First-principles data

According to mBEEF, Ga incorporated on the Al sublattice (next to 6 Al and 6 Rh) in Rh₂Al₅ (P6₃/mmc) (1/20 substitution) has a substitution energy of 0.56 eV.

According to HSE, Ca incorporated on the Sr sublattice in SrPtAs (I4₁md) (1/10 substitution) (remark: doubtful: it includes the strain energy of another functional's geometry) has a substitution energy of 0.06 eV.

According to MACE-MPA-0 (machine-learned potential), Co incorporated on the Ru sublattice in Nb₆RuAu (Pm3̄) (1/4 substitution) has a substitution energy of 0.90 eV.

At the HSE level, Cd incorporated on the Mg sublattice in BaCaMgAu₂ (I4̄m2) (1/5 substitution) shows a substitution energy of -0.14 eV.

At the r²SCAN+rVV10 level, Cr incorporated on the Pt sublattice (next to 5 Se and 1 Te) in Pt₂Se₃Te (C2/m) (1/12 substitution) shows a substitution energy of -0.77 eV.

At the GGA-PBEsol level, Cu incorporated on the Ni sublattice in Co₂Pd₃Ni (Cm) (1/6 substitution) shows a substitution energy of 0.06 eV.

At the MS1 level, Cd substituting for Na in Na2AgP (Cmcm) (1 in 16) (remark: doubtful: it includes the strain energy of another functional's geometry) shows a substitution energy of 1.39 eV.

At the GGA-PBEsol level, I incorporated on the Te sublattice in Sc₄CuTe (P2₁/m) (1/4 substitution) shows a substitution energy of 1.03 eV.